First-principles data

Q: What does HSE06-D3(BJ)//r2SCAN+rVV10 with a ωB97M-V cluster correction give for the etch step (*Ge)2(*GeH)Si(OH) + H2O(g) + H2O(g) → (*Ge)(*GeH)Si(OH)2 + *GeH + H2O(g) (H2O breaking the Si-Ge back bond, with a second H2O as the proton's relay) on Si0.5Ge0.5(100)-(2×1), with one H on each dimer atom (at the Si that starts bonded to O at 1.66, Ge at 2.39, Ge at 2.39 and Ge at 2.46 Å, whose 2.39 Å bond breaks, 1.22 nm² cell) (remark: not checked against measurements; one random arrangement of the alloy)?
A: The co-adsorption energy of the two reactant molecules (negative if bound) is -0.89 eV, the reaction energy ΔE_r (free reactants → free products) is -0.35 eV, the ΔE_rxn from isolated reactants to adsorbed products (before desorption) is -0.74 eV and the desorption energy E_des of the volatile product is 0.39 eV.

Task: estimate the HSE06 result for a Fe interstitial (Feᵢ) in GaN (charge +1, spin 3/2, about C3v symmetry, nucleus: Ga with 4 N at 1.94 to 1.97 Å, 4.06 Å from the atom with the most spin, mean of 3 alike).
Answer: nuclear quadrupole coupling constant (NQCC) of gallium-69 7.66 MHz, electric field gradient asymmetry parameter 0.26, spin density integrated over the atom's Voronoi cell 0.005 electrons, net s-electron spin within the atom's projector augmented-wave sphere 0.002 electrons and integrated p spin density inside the atomic PAW sphere 0.003 electrons

Q: What does r2SCAN+rVV10 give for vacancy-compensated Y-doped Pca2₁ ZrO₂, Y on 6.25% of cation sites and vacancies on 1.56% of O sites ((111) film at -1% biaxial strain, one quasi-random Zr30Y2O63 cell, lowest unconstrained path found for polarization reversal in 32 formula units)?
A: The volume per cation site (TS) is 33.96 Å3 and the calculated band gap E_g (at the transition state) is 4.12 eV.

Task: estimate the HSE06 result for orthorhombic RuTiGe in Ima2 (r2SCAN structure, axes c < a < b).
Answer: v_F (Fermi-surface average) 3.18 ×10⁵ m/s

Q: What does LDA give for the Ruddlesden–Popper (RP) compound Sr₂TiO₄ ((001) film at -0.5% biaxial strain, space group I4/mmm, the ideal Ruddlesden-Popper cell's axes a ≤ b) (remark: not checked against measurements)?
A: The unit-cell edge length a is 3.815 angstrom, the lattice parameter b is 3.815 angstrom, the length of lattice vector c is 12.418 angstrom, the cell volume per formula unit is 90.38 Å3 and the average cation–anion–cation bond angle between linked octahedra is 180.0 degrees.

Q: What does PBE0-D3(BJ)//ωB97X-D3(BJ) give for the gas-phase ion-pair formation e⁻ + AlMe(OH)2 → AlMe(OH)⁺ + OH⁻ + e⁻ (remark: not checked against measurements)?
A: The thermodynamic energy threshold E_thr at 0 K is 10.39 eV.

Q: What does B2GP-PLYP-D3(BJ)//ωB97X-D3(BJ) give for the gas-phase dissociative ionization e⁻ + Co(MeCp)H → Co(MeCp)⁺ + H + 2 e⁻ (remark: not checked against measurements)?
A: The thermodynamic energy threshold E_thr at 0 K is 9.54 eV.

Q: What does r2SCAN+rVV10 give for the etch step (*O)3SiF + CHF3(g) → (*O)2SiF2 + *OCHF2 (CHF3 breaking the Si-O back bond) on α-cristobalite SiO2(101) with 4.9 F per nm² (1.63 nm² cell)?
A: The pre-reaction highest occupied energy level of the slab with respect to vacuum is -9.39 eV, the vacuum-aligned LUMO level of the starting slab is -2.33 eV and the difference in outward supercell dipole between the transition state and the starting surface (TS minus surface) is 0.95 e Å.

Task: estimate the r2SCAN result for a Zn–F defect pair (Zn(Al)–F(O)) in corundum (Al₂O₃) (charge 0).
Answer: 3-atom average of the O net atomic charge (Bader) at 2.1 Å from the defect center -1.60 e, O Bader charge (one atom, 2.2 Å from the defect center) -1.63 e, Al Bader charge (one atom, 2.2 Å from the defect center) 2.53 e, Al Bader charge (one atom, 2.3 Å from the defect center) 2.52 e, O Bader charge (one atom, 2.7 Å from the defect center) -1.68 e and Al Bader charge (one atom, 2.8 Å from the defect center) 2.53 e

Task: estimate the harmonic transition-state theory on RPBE//rev-vdW-DF2 result for the reaction CNC(CH2)NC* → CH2CNC* + CN* on Ru(0001) precovered with 7.9 CH per nm² (1.02 nm² cell) (remark: the layer rearranges into a lower form than its reference; the layer has a lower arrangement that the search missed; counts from the reactant's rearranged layer).
Answer: base-10 logarithm of the forward reaction rate constant in s⁻¹ at 200 °C 1.2, base-10 logarithm of the forward reaction rate constant in s⁻¹ at 300 °C 3.4, base-10 logarithm of the forward reaction rate constant in s⁻¹ at 400 °C 5.0 and base-10 logarithm of the per-site reverse rate constant in s⁻¹ at 300 °C and unit coverages 2.3

Q: What does LDA on r2SCAN+rVV10 geometries give for a (001)-oriented SrRuO₃/P4mm-BaTiO₃/SrRuO₃ heterostructure with SrO-terminated electrodes under short-circuit boundary conditions (17 cation planes thick, ending in TiO2, at -2% biaxial strain, cubic perovskite SrRuO3 strained to fit the film, abrupt single-domain model) (remark: the same calculation in r2SCAN+rVV10 missed its lab check; sensitive to spin; a band edge is near the Fermi level in r2SCAN+rVV10, so carriers may spill into the film; includes any change in the interface's bonding)?
A: The change in electron Schottky barrier height on polarization reversal (P away from minus toward the electrode) is 1.10 eV.

Q: What does r2SCAN ΔSCF on r2SCAN+rVV10 geometries give for a C atom (bonded to 3 H and Si; one of 2 alike) of intact adsorbed SiMe2(NMe2)2 on amorphous InGaZnO4 with 6.9 OH per nm² (coverage 0.86 per nm²) (remark: its lab check passed, but had no case like this; one small patch, and a learned potential made the glass; the surface is metastable, as it has a lower form; a bond of the surface opens)?
A: The carbon 1s ionisation energy referred to the adsorbate-free surface's vacuum level after calibration against a single measured line is 289.09 eV.